elementary step CH$_{2}$CH* → CH$_{2}$* + CH* on CoSi$_{2}$(110) with mixed Co/Si termination by r²SCAN+rVV10//rev-vdW-DF2 (remark: the same calculation in rev-vdW-DF2 missed its lab check) → intrinsic activation energy of the surface step, from the adsorbed reactant 1.17 eV
bare Cu(100), Cl atom (bonded to 4 Cu of the surface) of the adsorbed product of the step WCl5 → WCl4* + Cl*, coverage 0.99 per nm² by PBEsol ΔSCF on r²SCAN+rVV10 geometries (remark: not checked against measurements; may be in another magnetic state; the product may have lower forms) → Cl 2p3/2 BE shift (after adding the work function of the surface without adsorbates, reference: Cl attached to H in HCl vapor) -4.08 eV
the gas-phase dissociation MoO2(NH2)(iPr-amd) → MoO(NH2)(iPr-amd) + O, iPr-amd: N,N'-diisopropylacetamidinato by PBE0-D3(BJ)//ωB97X-D3(BJ) (remark: not checked against measurements) → energy required to break the bond at T = 0 K 5.66 eV
Si0.5Ge0.5(100)-(2×1), with one F on each dimer atom, etch step (*Si)SiF3 + *Ge-F → *Si-*Ge + SiF4(g), where the two that stay were already bonded before the step (SiF4 leaving, with a neighbour's F; once the site has reacted with 2 F2), at the Si that starts bonded to F at 1.56, F at 1.58, F at 1.60 and Si at 2.33 Å, whose 2.33 Å bond breaks, 1.22 nm² cell by rev-vdW-DF2//r²SCAN+rVV10 (remark: r2SCAN+rVV10 missed its lab check on desorption; may include the relief of strain in an etched pit; one random arrangement of the alloy) → ΔE$_{rxn}$ (to separated products) -0.32 eV
amorphous In-Ga-Zn-O (In:Ga:Zn = 1:3:2), O atom (bonded to 3 Ga and 1 Zn; 3.87 Å from the defect) at interstitial H (charge +1; as a hydroxyl; nearest metals Zn at 2.2 Å, Zn at 2.4 Å, In at 2.6 Å, Zn at 2.6 Å and Ga at 2.9 Å) by DFT-r2SCAN (remark: not checked against measurements; a learned potential made the glass; without the cell's charged background, about 0.2 eV higher per unit of positive charge; with the core hole its sign may differ) → initial-state O 1s binding energy relative to the average for oxygen in the defect-free film -0.02 eV, initial-state chemical shift of the O 1s XPS binding energy from the same atom's defect-free value 0.04 eV
α-MoO$_{3}$, Se-for-O substitution (Se$_{\mathrm{O}}$), substitutional on Wyckoff letter c (multiplicity 4), molybdenum coordination number 1, mean neighbour distance 1.67 Å by DD-RSH-CAM (remark: this charge state isn't settled) → shortest Se–O separation, defect charge +6 1.65 Å, off-centre displacement of the Se atom at charge +6 1.27 Å, shortest Se–O separation, defect charge +3 1.75 Å, off-centre displacement of the Se atom at charge +3 0.73 Å, shortest Se–O separation, defect charge +2 1.74 Å, off-centre displacement of the Se atom at charge +2 0.61 Å
θ-Al$_{2}$O$_{3}$ (C2/m), H interstitial defect (H$_{\mathrm{i}}$), M$_{tot}$ = 0 μ_B at q = +1, M$_{tot}$ = 1 μ_B at q = 0 by DD-r²SCAN (remark: one charge is never the lowest (negative U); from an extrapolated curve; such barriers missed their lab check, and real ones can be far lower) → electron capture barrier E$_{b}$ (classical, CCD, initial charge state q = +1) 0.08 eV, activation barrier for capture of an electron at charge +1, Marcus model 0.17 eV, activation barrier for capture of a hole at charge 0, Marcus model 0.57 eV
interstitial H near the interface of Al2O3 on cation-terminated In0.5Ga0.5As(001), 0.1 Å into the amorphous Al2O3 from interface 1, the upper cation-terminated (001) face of In0.5Ga0.5As against Al2O3, bonded to 1 O at charge +1, bonded to 1 O at charge -1 by HISS (remark: one site in one model; one charge is only metastable; the H stays a proton, with its electrons on the stack's own atoms; the same calculation in HSE06 missed its lab check) → (0/-1) charge transition level above the VBM of In$_{0.5}$Ga$_{0.5}$As 1.04 eV
AlInP$_{2}$ (P$\bar{4}$m2), Ir-for-Al substitution (Ir$_{\mathrm{Al}}$), atoms exchanged with reservoirs of the pure elements by rev-vdW-DF2 with HSE06 band edges (remark: a lower state may be missing; not checked against measurements) → E$_{form}$ (E$_{F}$ at midgap) 2.37 eV, most stable charge state with the Fermi level at midgap 0.00 e
the gas-phase dissociative electron attachment e⁻ + LaCl3(thf) → LaCl3⁻ + THF, thf: tetrahydrofuran by ωB97M-V//ωB97X-D3(BJ) (remark: not checked against measurements) → thermochemical threshold E$_{th}$(0 K) 0.02 eV
Si(100)-2×1 slab with one OH on every dimer atom on one side of the row and one H on every dimer atom on the other, reaction O-H* + Si2Cl6 → O-Si(SiCl3)Cl2* + HCl (first ligand exchange; SiCl3 = trichlorosilyl), periodic cell with a 1.18 nm² cross section by transition-state theory on RPBE//r²SCAN+rVV10 (remark: r2SCAN+rVV10 missed its lab check on barriers; a higher saddle may lie on the way; a lower path may exist) → log10 reaction rate (s⁻¹ per free site, from the gas, 1 Torr, 100 °C) -18.6, log10 reaction rate (s⁻¹ per free site, from the gas, 1 Torr, 200 °C) -14.9, log10 reaction rate (s⁻¹ per free site, from the gas, 1 Torr, 300 °C) -12.4, log10 reaction rate (s⁻¹ per free site, from the gas, 1 Torr, 400 °C) -10.7
SiH$_{2}$I on Ru/Si-terminated CsCl-type RuSi(110) precovered with 12.3 O atoms per square nanometre, simulation cell of 0.97 nm² in the surface plane by RPBE//rev-vdW-DF2 (remark: the same calculation in rev-vdW-DF2 missed its lab check on clean surfaces; the surface itself rearranges; the layer rearranges into a lower form than its reference; an adsorbed state may be short-lived; the layer has a lower arrangement that the search missed; the search may have missed a lower arrangement of the layer; may include a further rebuilding of the surface) → ΔE$_{f}$ (vs. SiH$_{4}$(g), HI(g), H$_{2}$(g)) -0.18 eV, adsorption energy penalty vs. the clean surface (positive = weaker binding) 1.24 eV
polar Pca2_1 Hf$_{0.5}$Zr$_{0.5}$O$_{2}$(001) slab between the Ta faces of two TaN(111) electrodes shorted together, 8 cation planes thick, ordered alloy, rock-salt TaN strained to fit the film, abrupt single-domain model, polarization counted from cubic fluorite, with 1/2 O added for each outermost cation at its top interface, polarized toward the top interface, planes counted from the interface that the polarization points away from by r²SCAN+rVV10 (remark: not checked against measurements; an electrode reconstructed) → Fermi-level density of states of cation layer 1 0.27 per eV per cation, Fermi-level density of states of cation layer 2 0.015 per eV per cation, Fermi-level density of states of cation layer 3 0.0016 per eV per cation, Fermi-level density of states of cation layer 4 0.00016 per eV per cation, Fermi-level density of states of cation layer 5 8e-05 per eV per cation, Fermi-level density of states of cation layer 6 0.00090 per eV per cation
HfO2 (Pca21), Ta on Hf's site, charge -2, spin 1/2, about C1 symmetry, nucleus: O with 1 Ta at 2.06 Å and 2 Hf at 2.12 to 2.13 Å, 2.06 Å from the atom with the most spin by DD-PBE0 on HSE06 geometries (remark: this charge is never the stable one; the electron may be partly the host's own) → a$_{iso}$(¹⁷O) -0.21 MHz, anisotropic ¹⁷O hyperfine coupling constant b (A∥ = a + 2b) -4.19 MHz, e²qQ/h for ¹⁷O 2.31 MHz, net spin within the atom's Voronoi cell 0.042 electrons
W(NtBu)2(NMe2)2 adsorbed on hydroxylated wurtzite ZnO(0001), with 5.6 bridging OH per nm², adsorbed as the whole molecule, 0.69 per square nanometre by ωB97M-V//r²SCAN+rVV10 (remark: not checked against measurements; the slab has an unscreened polarization field; a bond of the surface opens) → E$_{slab}$+ads − E$_{slab}$ − E$_{ads}$,free -2.49 eV
the reaction MoOCl3* → MoOCl2* + Cl* on Mo(110) precovered with 3.6 C2H5 per nm², 1.12 nm² cell by harmonic transition-state theory on optB88-vdW//rev-vdW-DF2 (remark: the same calculation in rev-vdW-DF2 missed its lab check on clean surfaces' barriers; the layer rearranges into a higher form than its reference, and a lower one may exist; may be too fast, as any rise to the separated fragments isn't counted; further bonds break past the saddle) → log₁₀ of the reaction probability per gas-surface collision at 300 °C, without blocking by the layer 0.0